Simulation summary

Within DFT-PBEsol, ZrTi2Ag (space group P4/mmm) is found to have a lowest Γ-point phonon frequency excluding acoustic modes (imaginary reported as negative) of 102.8 cm^-1, a basal-plane ρ$_e$-ph at 300 K of 35.10 uOhm cm, a ρ$_{ph}$(300 K) along c of 50.96 uOhm cm, an electron-phonon coupling strength λ of 0.346 and a mean free path of electrons at 300 K of 4.359 nm.

Within DFT-PBEsol, intermetallic PdAg (space group P-6m2, #187) is found to have a lowest Γ-point phonon frequency excluding acoustic modes (imaginary reported as negative) of 81.06 cm^-1, a basal-plane ρ$_e$-ph at 300 K of 3.521 uOhm cm, a ρ$_{ph}$(300 K) along c of 3.058 uOhm cm, an electron-phonon coupling strength λ of 0.144 and a mean free path of electrons at 300 K of 31.41 nm.

AuSH (space group P-1, #2) was studied in HSE06+D3(BJ), where its lowest Γ-point phonon frequency excluding acoustic modes (imaginary reported as negative) equals -46.55 cm^-1.

Within DFT-r2SCAN, GaB3Sb2As2 (space group Cm) (+2% uniaxial strain along [010]) (remark: doubtful: differences from other cells or methods may come from unequal k-meshes, smearings or other settings) is found to have a lowest Γ-point phonon frequency excluding acoustic modes (imaginary reported as negative) of 47.06 cm^-1.

intermetallic Ba$_2$RhPd (space group R3m, #160) (+2.25% uniaxial strain along [1-100], other dimensions held) was studied in DFT-PBEsol, where its lowest Γ-point phonon frequency excluding acoustic modes (imaginary reported as negative) equals 48.88 cm^-1.

Within DFT-PBEsol, Ge$_7$S$_2$SeTe$_4$ (space group R3m, #160) is found to have a lowest Γ-point phonon frequency excluding acoustic modes (imaginary reported as negative) of 24.78 cm^-1.

Within PET-OMat-S (machine-learned potential), AlB$_5$Sb$_5$As (space group Pm, #6) is found to have a lowest Γ-point phonon frequency excluding acoustic modes (imaginary reported as negative) of 72.92 cm^-1.

dizirconium silicide (space group I4/mcm, #140) (-0.8% biaxial strain in the (001) plane) was studied in DFT-r2SCAN, where its lowest Γ-point phonon frequency excluding acoustic modes (imaginary reported as negative) equals 148.2 cm^-1.

Within PET-OMat-S (machine-learned potential), intermetallic Ni$_2$Ga$_2$Sn (space group P-3m1, #164) is found to have a lowest Γ-point phonon frequency excluding acoustic modes (imaginary reported as negative) of 76.90 cm^-1.

intermetallic NiRh$_4$Al$_5$ (space group P4/m, #83) was studied in MACE-MPA-0 (machine-learned potential), where its lowest Γ-point phonon frequency excluding acoustic modes (imaginary reported as negative) equals 119.6 cm^-1.

ordered Mg$_{0.5}$Zn$_{0.5}$Se (space group R-3m, #166) (-1% biaxial strain in the (0001) plane) was studied in DFT-PBEsol, where its lowest Γ-point phonon frequency excluding acoustic modes (imaginary reported as negative) equals 64.08 cm^-1.

damiaoite (In$_2$Pt) (+2.4% biaxial strain in the (111) plane) was studied in DFT-HSE06, where its lowest Γ-point phonon frequency excluding acoustic modes (imaginary reported as negative) equals 121.4 cm^-1.

intermetallic WZnAl$_2$ (space group I-4m2, #119) (+2% biaxial strain in the (001) plane, other dimensions held) was studied in DFT-HSE06, where its lowest Γ-point phonon frequency excluding acoustic modes (imaginary reported as negative) equals 137.5 cm^-1.

Within DFT-PBEsol, wurtz-stannite copper zinc silicon sulfide (+2.25% uniaxial strain along [001]) is found to have a lowest Γ-point phonon frequency excluding acoustic modes (imaginary reported as negative) of 65.47 cm^-1.

LiSi$_2$P$_3$ (space group Imm2, #44) (+0.75% shear strain between [001] and [100]) was studied in DFT-r2SCAN, where its lowest Γ-point phonon frequency excluding acoustic modes (imaginary reported as negative) equals 99.77 cm^-1.

Within DFT-PBEsol, In2CuAg (space group Pm) is found to have a lowest Γ-point phonon frequency excluding acoustic modes (imaginary reported as negative) of 50.55 cm^-1.